crystal & symmetry & case & theory & remark & result \\
\hline
Ni8Ga2Sb & - & (001) film, about 11 Å thick (on the ordered crystal's own axes), with Pt for the outermost Ni & HSE06 hybrid DFT & - & vacuum work function 4.8 eV \\
tetragonal ordered Hf0.5Zr0.5Ga & I-4m2, no. 119 & - & MACE-MPA-0 (machine-learned potential) & - & compression modulus 105 GPa \\
Ir2Ni & Immm & (010) surface, 12.9 Å film & HSE06 hybrid DFT & doubtful: it includes the strain energy of another functional's geometry & γ_surf 3.0 J m-2 \\
rhombohedral PbBa2B6O12 & R-3, no. 148 & strontium at the barium position (Sr_Ba), 1 in 4 & r2SCAN meta-GGA & - & a 7.181 Å; lattice parameter c 18.61 Å; mean dopant–neighbour distance over the 6 closest atoms 2.617 Å; relative change in volume per atom -1.668 % \\
CdGeN2 & - & (010) slab, about 14 Å thick (on the ordered crystal's own axes), with Zn for the outermost Cd & HSE06 hybrid DFT & - & electron affinity 4.6 eV \\
monoclinic InAg2Sr2(100) slab & C2/c, no. 15 & 20.5 Å film & TM & - & calculated energy gap 0.0 eV \\
Hf3VC4 & Pm-3m & W substituting for Hf, 1 in 12 & HSE06 hybrid DFT & - & N(E) within ~0.4 eV of EF 0.237 states/eV per atom \\
CaCdZnNAs & P21/m & - & r2SCAN meta-GGA & - & a 6.626 Å; lattice parameter b 3.813 Å; β angle of the conventional unit cell 105.6 deg; mean Ca–neighbor distance (2 nearest neighbors) 2.428 Å; mean Cd–neighbor distance (2 nearest neighbors) 2.421 Å \\
tetragonal Sc3Se & I-4, no. 82 & - & DFT (PBEsol) & - & a 11.03 Å; lattice parameter c 5.362 Å; density 4.358 g/cc; average nearest-neighbor distance ⟨dNN⟩ 2.754 Å; shortest interatomic distance 2.741 Å \\
monoclinic In6N2P3As & Cm, no. 8 & neutral missing indium atom (v_In) (site 2 of 4), 36-atom cell & r2SCAN meta-GGA & doubtful: the moment doesn't fit the electron count, so bands are partly filled on this k-mesh & net spin magnetic moment per cell 0.675 μ_B; highest spin magnetic moment among all atomic sites 0.045 μ_B \\
tetragonal PdSrTe(110) slab & I41md, no. 109 & 18.8 Å film & HSE06 hybrid DFT & - & ionization energy 4.0 eV \\
orthorhombic NbHf3CN2(010) slab & Imm2, no. 44 & 6.8 Å film & vdW-DF-cx & doubtful: it includes the strain energy of another functional's geometry & γ_surf 1.9 J m-2 \\
tetragonal Ga4AuPd3Sr2 & P-4m2, no. 115 & lithium at the gallium position (Li_Ga) (site 1 of 3), 1 in 16 & r2SCAN+SOC & doubtful: it includes the strain energy of another functional's geometry & substitutional energy 0.3 eV \\
monoclinic VOF3 & P21/c, no. 14 & two-dimensional crystal, 1 layer & r2SCAN meta-GGA & - & electron affinity 6.4 eV \\
Ag3BrI2 & Imm2 & (010) surface, 6.7 Å film & MVS & - & electron affinity 3.4 eV \\
NbCu2 & I4/mmm & (101) surface, 10.5 Å film & r2SCAN meta-GGA & - & calculated energy gap 0.0 eV \\
cubic ZnCoRhTa & F-43m, no. 216 & - & DFT (PBEsol) & - & ΔEf -0.4 eV/atom \\
monoclinic ZnCdMgSe3 & Cm, no. 8 & - & GW (G₀W₀@PBE) & - & calculated maximum bandgap in the neighbourhood of the Fermi energy 2.148 eV; calculated E_LUMO − E_HOMO 2.148 eV \\
monoclinic Cu4Au2Pt3 & C2/m, no. 12 & - & PET-OMat-S (machine-learned potential) & - & ΔEf -0.1 eV/atom \\
TiTaWRu & P4mm & (110) surface, 8.9 Å film & r2SCAN+rVV10 & - & N(E) within ~0.2 eV of EF 0.790 states/eV per atom \\
tetragonal GaAgMg2Se4 & I-42m, no. 121 & - & DFT-LDA & - & ΔEf -0.8 eV/atom \\
RbCrCl3 & C2/c & Bi substituting for Cr (site 2 of 2), 1 in 8 & r2SCAN meta-GGA & not the ground state & substitutional energy 2.2 eV \\
Hf2ZrTiN2 & Amm2 & (010) surface, 7.5 Å film & r2SCAN meta-GGA & - & vacuum work function 3.6 eV \\
tetragonal Co2ThP2 & P4/nmm, no. 129 & bismuth at the phosphorus position (Bi_P) (4-fold site), 1 in 12 & DFT (PBEsol) & - & substitutional energy 4.2 eV \\
AgCu3 & P4/mmm & (110) surface, 7.6 Å film & HSE06 hybrid DFT & - & calculated energy gap 0.0 eV \\
rhombohedral NbZr3S8 & R-3m, no. 166 & two-dimensional crystal, 2 layers & rev-vdW-DF2 & - & calculated energy gap 0.0 eV \\
RhPt3In & - & (001) film, about 8 Å thick ({110} on the underlying tetragonal axes), with Al for the outermost In & HISS+SOC & - & calculated energy gap 0.0 eV \\
NiAs-type AlAs & P6_3/mmc, #194 & Bi-for-Al substitution, x_Bi = 4.17% & HSEsol & - & N(E) within ~0.4 eV of EF 0.144 states/eV per atom \\
MnAuO3 & P21/m & (100) surface, 4.4 Å film & r2SCAN+rVV10 & not the ground state; doubtful: it includes the strain energy of another functional's geometry & γ_surf 0.7 J m-2 \\
VMnFeCo & F-43m & - & DFT-LDA & doubtful & N(E) within ~0.4 eV of EF 0.963 states/eV per atom; electron spin polarization in an energy window around EF -29.43 %; highest spin magnetic moment among all atomic sites 2.189 μ_B \\
orthorhombic Al2CuIr & Cmme, no. 67 & germanium at the aluminum position (Ge_Al) (14-fold site), 1 in 24 & r2SCAN+SOC & - & N(E) within ~0.4 eV of EF 0.149 states/eV per atom \\
tetragonal Zn5Sc4Sr(101) slab & P4/mmm, no. 123 & 10.0 Å film & DFT (PBEsol) & - & calculated energy gap 0.0 eV \\